RPBE gives O diffusion in bulk bcc W (remark: the same calculation in r2SCAN missed its lab check) a migration barrier of the interstitial O of 0.21 eV. r²SCAN+rVV10 gives O diffusion along the coincidence interface of Ir(111) with two sheets of graphene (matched at 13:16 surface cells, rotated by 13.9°, graphene strained by -0.5% and -0.5%) (remark: the same calculation in r2SCAN missed its lab check; an idealized interface) a migration barrier of the interstitial O (along [-101]) of 0.82 eV and a migration barrier of the interstitial O (along [1-21]) of 0.82 eV.